{"compound": "CaSc4", "space_group": "I4/mmm", "method": "DFT (r2SCAN)", "mean Bader atomic volume of scandium [Å3]": 28.2, "mean Bader atomic volume of calcium [Å3]": 19.6}
{"compound": "La₇Ru₂Sn₂", "space_group": "Imm2", "method": "DFT (r2SCAN)", "mean Bader atomic volume of lanthanum [Å3]": 27.0, "mean Bader atomic volume of ruthenium [Å3]": 33.2, "mean Bader atomic volume of tin [Å3]": 42.1}
{"compound": "Co2Cu", "space_group": "P-3m1", "method": "DFT (r2SCAN)", "mean Bader atomic volume of cobalt [Å3]": 10.9, "mean Bader atomic volume of copper [Å3]": 11.2}
{"compound": "AlNb(PO₄)₂(SO₄)", "space_group": "Cc", "method": "DFT (r2SCAN)", "mean Bader atomic volume of aluminum [Å3]": 3.2, "mean Bader atomic volume of niobium [Å3]": 8.9, "mean Bader atomic volume of phosphorus [Å3]": 2.8, "mean Bader atomic volume of sulfur [Å3]": 3.3, "mean Bader atomic volume of oxygen [Å3]": 15.9}
{"compound": "Y₂Cr₂Ni₁₅", "space_group": "R3̄m", "method": "DFT (r2SCAN)", "mean Bader atomic volume of yttrium [Å3]": 14.0, "mean Bader atomic volume of chromium [Å3]": 10.8, "mean Bader atomic volume of nickel [Å3]": 12.5}
{"compound": "NiPt5Ag2", "space_group": "I4/mmm", "method": "DFT (r2SCAN)", "mean Bader atomic volume of nickel [Å3]": 9.8, "mean Bader atomic volume of platinum [Å3]": 16.6, "mean Bader atomic volume of silver [Å3]": 14.7}
{"compound": "CeRuPO", "space_group": "P4/nmm", "method": "DFT (r2SCAN)", "mean Bader atomic volume of cerium [Å3]": 17.7, "mean Bader atomic volume of ruthenium [Å3]": 16.4, "mean Bader atomic volume of phosphorus [Å3]": 18.4, "mean Bader atomic volume of oxygen [Å3]": 12.4}
{"compound": "CaRuAl4", "space_group": "Pmma", "method": "DFT (r2SCAN)", "mean Bader atomic volume of calcium [Å3]": 14.2, "mean Bader atomic volume of ruthenium [Å3]": 38.8, "mean Bader atomic volume of aluminum [Å3]": 14.7}
{"compound": "K₃NiNp₂O₉", "space_group": "P3m1", "method": "r²SCAN+U", "mean Bader atomic volume of potassium [Å3]": 16.9, "mean Bader atomic volume of nickel [Å3]": 9.2, "mean Bader atomic volume of neptunium [Å3]": 13.5, "mean Bader atomic volume of oxygen [Å3]": 13.8}
{"compound": "CaY₂Al", "space_group": "Immm", "method": "DFT (r2SCAN)", "mean Bader atomic volume of calcium [Å3]": 16.6, "mean Bader atomic volume of yttrium [Å3]": 30.0, "mean Bader atomic volume of aluminum [Å3]": 43.0}
{"compound": "Ca3AgAu2", "space_group": "P4/mmm", "method": "DFT (r2SCAN)", "mean Bader atomic volume of calcium [Å3]": 14.2, "mean Bader atomic volume of silver [Å3]": 33.4, "mean Bader atomic volume of gold [Å3]": 33.9}
{"compound": "PdCu3Al4", "space_group": "P4/mmm", "method": "DFT (r2SCAN)", "mean Bader atomic volume of palladium [Å3]": 21.9, "mean Bader atomic volume of copper [Å3]": 17.8, "mean Bader atomic volume of aluminum [Å3]": 7.6}
{"compound": "Rb₂Li₂NpTe₄", "space_group": "C2/m", "method": "r²SCAN+rVV10", "mean Bader atomic volume of rubidium [Å3]": 30.0, "mean Bader atomic volume of lithium [Å3]": 3.9, "mean Bader atomic volume of neptunium [Å3]": 22.5, "mean Bader atomic volume of tellurium [Å3]": 52.1}
{"compound": "Y₂(CO₃)₂(C₂O₄)·2H₂O", "space_group": "Cmcm", "method": "r²SCAN+rVV10", "mean Bader atomic volume of yttrium [Å3]": 11.8, "mean Bader atomic volume of hydrogen [Å3]": 1.9, "mean Bader atomic volume of carbon [Å3]": 4.3, "mean Bader atomic volume of oxygen [Å3]": 15.5}
{"compound": "Ba₂SnTaO₆", "space_group": "I4/m", "method": "DFT (r2SCAN)", "mean Bader atomic volume of barium [Å3]": 22.6, "mean Bader atomic volume of tin [Å3]": 13.1, "mean Bader atomic volume of tantalum [Å3]": 9.0, "mean Bader atomic volume of oxygen [Å3]": 13.7}
{"compound": "Y₇AuS₅", "space_group": "Cmcm", "method": "DFT (r2SCAN)", "mean Bader atomic volume of yttrium [Å3]": 17.0, "mean Bader atomic volume of gold [Å3]": 41.3, "mean Bader atomic volume of sulfur [Å3]": 27.0}
{"compound": "ordered Ba₀.₅Sr₀.₅HfO₃", "space_group": "I4̄2m", "method": "DFT (r2SCAN)", "mean Bader atomic volume of barium [Å3]": 21.6, "mean Bader atomic volume of strontium [Å3]": 17.0, "mean Bader atomic volume of hafnium [Å3]": 9.8, "mean Bader atomic volume of oxygen [Å3]": 13.9}
{"compound": "Fe2GaSi", "space_group": "P4/mmm", "method": "DFT (r2SCAN)", "mean Bader atomic volume of iron [Å3]": 11.2, "mean Bader atomic volume of gallium [Å3]": 11.1, "mean Bader atomic volume of silicon [Å3]": 10.0}
{"compound": "KMnOsO₆", "space_group": "P312", "method": "DFT (r2SCAN)", "mean Bader atomic volume of potassium [Å3]": 20.7, "mean Bader atomic volume of manganese [Å3]": 6.6, "mean Bader atomic volume of osmium [Å3]": 9.7, "mean Bader atomic volume of oxygen [Å3]": 15.1}
{"compound": "KAgZrTe₃", "space_group": "P2₁/m", "method": "r²SCAN+rVV10", "mean Bader atomic volume of potassium [Å3]": 21.7, "mean Bader atomic volume of silver [Å3]": 21.3, "mean Bader atomic volume of zirconium [Å3]": 15.1, "mean Bader atomic volume of tellurium [Å3]": 41.8}
{"compound": "HfTiCSe", "space_group": "P6₃mc", "method": "DFT (r2SCAN)", "mean Bader atomic volume of hafnium [Å3]": 12.4, "mean Bader atomic volume of titanium [Å3]": 9.3, "mean Bader atomic volume of carbon [Å3]": 14.5, "mean Bader atomic volume of selenium [Å3]": 22.6}
{"compound": "pyrochlore Y₂Ti₂O₇", "space_group": "Fd3̄m", "method": "DFT (r2SCAN)", "mean Bader atomic volume of yttrium [Å3]": 12.2, "mean Bader atomic volume of titanium [Å3]": 6.8, "mean Bader atomic volume of oxygen [Å3]": 13.0}
{"compound": "Zr₄Ni₃Ir", "space_group": "Pmm2", "method": "DFT (r2SCAN)", "mean Bader atomic volume of zirconium [Å3]": 14.3, "mean Bader atomic volume of nickel [Å3]": 18.5, "mean Bader atomic volume of iridium [Å3]": 24.1}
{"compound": "La₆Pd₂N", "space_group": "P2₁/c", "method": "DFT (r2SCAN)", "mean Bader atomic volume of lanthanum [Å3]": 29.2, "mean Bader atomic volume of palladium [Å3]": 33.2, "mean Bader atomic volume of nitrogen [Å3]": 15.1}
{"compound": "Na₃MnRh₃S₈", "space_group": "R3̄m", "method": "DFT (r2SCAN)", "mean Bader atomic volume of sodium [Å3]": 9.3, "mean Bader atomic volume of manganese [Å3]": 9.3, "mean Bader atomic volume of rhodium [Å3]": 14.1, "mean Bader atomic volume of sulfur [Å3]": 25.0}
{"compound": "Sc2NiPt2", "space_group": "Immm", "method": "DFT (r2SCAN)", "mean Bader atomic volume of scandium [Å3]": 10.8, "mean Bader atomic volume of nickel [Å3]": 15.6, "mean Bader atomic volume of platinum [Å3]": 24.7}
{"compound": "rock-salt HfN", "space_group": "Fm-3m", "method": "DFT (r2SCAN)", "mean Bader atomic volume of hafnium [Å3]": 11.1, "mean Bader atomic volume of nitrogen [Å3]": 12.1}
{"compound": "BaSr3Cu", "space_group": "Pm-3m", "method": "DFT (r2SCAN)", "mean Bader atomic volume of barium [Å3]": 56.6, "mean Bader atomic volume of strontium [Å3]": 41.1, "mean Bader atomic volume of copper [Å3]": 59.9}
{"compound": "Rb₂Y₂NpO₆", "space_group": "C2/m", "method": "r²SCAN+U", "mean Bader atomic volume of rubidium [Å3]": 26.0, "mean Bader atomic volume of yttrium [Å3]": 13.0, "mean Bader atomic volume of neptunium [Å3]": 17.2, "mean Bader atomic volume of oxygen [Å3]": 17.5}
{"compound": "Ba₂HgTe₂F₂", "space_group": "P4̄m2", "method": "r²SCAN+rVV10", "mean Bader atomic volume of barium [Å3]": 25.4, "mean Bader atomic volume of mercury [Å3]": 28.1, "mean Bader atomic volume of tellurium [Å3]": 42.9, "mean Bader atomic volume of fluorine [Å3]": 14.9}
{"compound": "CaNiRh", "space_group": "Imma", "method": "DFT (r2SCAN)", "mean Bader atomic volume of calcium [Å3]": 12.5, "mean Bader atomic volume of nickel [Å3]": 15.5, "mean Bader atomic volume of rhodium [Å3]": 20.8}
{"compound": "Y₂ScRh₃", "space_group": "P4/mmm", "method": "DFT (r2SCAN)", "mean Bader atomic volume of yttrium [Å3]": 14.3, "mean Bader atomic volume of scandium [Å3]": 10.4, "mean Bader atomic volume of rhodium [Å3]": 24.5}